First-principles data

zinc-blende GaP in F-43m, vacancy of Ga next to interstitial H, charge 0, spin 1, about C3v symmetry, nucleus: P with 4 Ga at 2.36 to 2.37 Å, 3.9 Å from the atom with the most spin, mean of 3 alike by PBEsol on HSE06 geometries -> net spin on the atom (in its Voronoi cell) 0.033 electrons
diamond cubic Si in Fd-3m, In on Si's site next to Pt on Si's site, charge 0, spin 1/2, about Cs symmetry, nucleus: Si with 4 Si at 2.35 to 2.36 Å, 3.76 Å from the atom with the most spin, mean of 2 alike by r2SCAN on HSE06 geometries -> net spin on the atom (in its Voronoi cell) 0.027 electrons
monoclinic HfO2 in P21/c, Mg on Hf's site next to Nb on Hf's site, charge -2, spin 1/2, about C1 symmetry, nucleus: Hf with 7 O at 2.06 to 2.27 Å, 3.28 Å from the atom with the most spin by HSE06 hybrid DFT -> net spin on the atom (in its Voronoi cell) 0.000 electrons
ordered Hf0.5Zr0.5O2 in #7, Y–Ti defect pair (Y_Hf–Ti_Hf), polar orthorhombic phase, Hf and Zr in alternate (001) planes, charge 0, spin 1/2, about C1 symmetry, nucleus: Y with 7 O at 2.14 to 2.55 Å, part of the defect, 4.67 Å from the atom with the most spin by r2SCAN on HSE06 geometries (remark: a lower, rearranged state exists) -> net spin on the atom (in its Voronoi cell) 0.002 electrons
4H-SiC in P63mc, Be on C's site, 4H polytype, charge -1, spin 1/2, on the quasi-cubic site of C, about Cs symmetry, nucleus: C with 4 Si at 1.88 to 1.92 Å, 3.08 Å from the atom with the most spin, mean of 2 alike by r2SCAN on HSE06 geometries -> net spin on the atom (in its Voronoi cell) 0.081 electrons
α-alumina in #167, Ge–Ca defect pair (Ge_Al–Ca_Al), charge +1, spin 1/2, about C1 symmetry, nucleus: Al with 6 O at 1.80 to 2.01 Å, 1.99 Å from the atom with the most spin by HSE06 hybrid DFT -> net spin on the atom (in its Voronoi cell) -0.007 electrons, net s spin on the atom (in its PAW sphere) -0.002 electrons, net p spin on the atom (in its PAW sphere) -0.003 electrons, net d spin on the atom (in its PAW sphere) -0.002 electrons
zinc-blende GaAs in F-43m, N on As's site next to interstitial H, charge 0, spin 1/2, about C3v symmetry, nucleus: Ga with 1 H at 2.19 Å and 3 As at 2.43 Å, with the most spin by HSE06 hybrid DFT -> net spin on the atom (in its Voronoi cell) 0.318 electrons, net s spin on the atom (in its PAW sphere) 0.081 electrons, net p spin on the atom (in its PAW sphere) 0.245 electrons, net d spin on the atom (in its PAW sphere) 0.003 electrons
monoclinic zirconia in #14, Ti–F defect pair (Ti_Zr–F_O), charge 0, spin 1/2, on the O site with 3 Zr at a mean 2.09 Å, about C1 symmetry, nucleus: Ti with 6 O at 2.03 to 2.27 Å and 1 F at 2.14 Å, part of the defect and with the most spin by PBEsol on HSE06 geometries -> net spin on the atom (in its Voronoi cell) 0.800 electrons
zincblende Si0.5Ge0.5 in #216, vacancy–Sn defect pair (V_Si–Sn_Ge), an ordered alloy, charge +1, spin 1/2, about Cs symmetry, nucleus: Sn with 3 Si at 2.68 to 2.71 Å, part of the defect, 3.21 Å from the atom with the most spin by PBEsol on HSE06 geometries (remark: sensitive to the k-mesh) -> net spin on the atom (in its Voronoi cell) 0.011 electrons
aluminum nitride, vacancy–Be defect pair (V_N–Be_Al), charge -1, spin 1/2, about Cs symmetry, nucleus: Al with 3 N at 1.92 to 1.96 Å, 2.98 Å from the atom with the most spin, mean of 2 alike by PBEsol on HSE06 geometries -> net spin on the atom (in its Voronoi cell) 0.149 electrons
rutile (titanium dioxide), H–Al defect pair (H_i–Al_Ti), charge -1, spin 1/2, about C1 symmetry, nucleus: Ti with 6 O at 1.97 to 2.04 Å, with the most spin by HSE06 hybrid DFT -> net spin on the atom (in its Voronoi cell) 0.723 electrons, net s spin on the atom (in its PAW sphere) 0.007 electrons, net p spin on the atom (in its PAW sphere) 0.006 electrons, net d spin on the atom (in its PAW sphere) 0.702 electrons
diamond-cubic Ge in Fd-3m, interstitial Mn, at the measured lattice, charge +1, spin 2, about C3v symmetry, nucleus: Mn with 10 Ge at 2.46 to 2.89 Å, part of the defect and with the most spin by HSE06 hybrid DFT -> net spin on the atom (in its Voronoi cell) 3.957 electrons, net s spin on the atom (in its PAW sphere) 0.026 electrons, net p spin on the atom (in its PAW sphere) 0.024 electrons, net d spin on the atom (in its PAW sphere) 3.770 electrons